We ran r2SCAN on FeNi$_{3}$ (space group C2/m) and found that its volume-normalized absorption cross section of a small nanosphere in water (400–700 nm) is 13 μm²/μm³ and its volume-normalized absorption cross section of a small nanosphere in water (700–1350 nm) is 4.4 μm²/μm³. When Sr2InGa2 (space group P4/mbm) is calculated with r2SCAN, the Ga 4p electron count per atom (filled states) is 2.5 and the barycentre of the filled part of the Ga 4p band referenced to the Fermi energy is -1.78 eV. When Ca$_{2}$CuSi$_{2}$ (space group C2/m) is calculated with r2SCAN, the Ca 3d PDOS at E$_{F}$ (states/eV/Ca atom) is 0.23, the Cu 3d PDOS at E$_{F}$ (states/eV/Cu atom) is 0.12 and the Si 3p PDOS at E$_{F}$ (states/eV/Si atom) is 0.40. We ran r2SCAN on monoclinic K$_{3}$YF$_{6}$ and found that its K/μ is 2.46, its longitudinal sound velocity is 4.30 km s⁻¹, its shear-wave speed c$_{s}$ is 2.21 km s⁻¹, its Debye sound velocity v$_{D}$ is 2.47 km s⁻¹, its characteristic Debye temperature Θ is 279 K and its κ$_{min}$ is 0.69 W/m·K. When KSm$_{2}$Sb$_{3}$Se$_{8}$ (space group Pnma) is calculated with r²SCAN+rVV10, the formation energy is -1.1 eV per atom. When Hf$_{4}$Ni$_{15}$Sn (space group P4/mmm) is calculated with r2SCAN, the electronic density of states at the Fermi level N(E$_{F}$) is 0.094 per eV per atom. When MgHfPt$_{4}$Zn$_{2}$ (space group P4/mmm) is calculated with r2SCAN, the Bader partial charge averaged over Mg sites is 1.64 e, the Bader partial charge averaged over Hf sites is 1.92 e, the Bader partial charge averaged over Pt sites is -1.15 e and the Bader partial charge averaged over Zn sites is 0.53 e. When Cd2PdNpO6 (space group C2/m) is calculated with r²SCAN+U, the Bader partial charge averaged over Cd sites is 1.34 e, the Bader partial charge averaged over Pd sites is 0.95 e, the Bader partial charge averaged over Np sites is 2.82 e and the Bader partial charge averaged over O sites is -1.07 e. We ran r2SCAN on NbNi$_{3}$Al$_{2}$ (space group P4/mmm) and found that its shear modulus is 81.6 GPa, its Young modulus is 214 GPa, its negative ratio of transverse to axial strain is 0.31, its volumetric mass density is 7.16 g/cm3, its bulk modulus B is 188 GPa and its A^U is 1.2. When Zn(OH)2 (space group P212121) is calculated with r²SCAN shifted to the HSE06 gap, the direct absorption onset at α = 1 μm⁻¹ is 5.03 eV, the calculated blueshift of the absorption onset from the bandgap is 0.04 eV, the direct absorption onset at α = 10 μm⁻¹ is 5.70 eV, the direct-transition absorption coefficient α(589 nm) is 0.00 per μm and the ideal solar cell efficiency for a 0.5 μm thick absorber with direct absorption only is 0.0 %. When Sr$_{2}$Cu$_{3}$ (space group Cmcm) is calculated with r2SCAN, the hyperbolic window width is 0.00 eV and the average interband ε₂ between 800 and 2500 nm is 27. We ran r²SCAN+U+rVV10 on Cs2MnPdBr6 (space group Fm-3m) and found that its Br 4p electron count per atom (filled states) is 5.6 and its normalized first moment of the occupied Br 4p projected density of states about the VBM is -1.89 eV.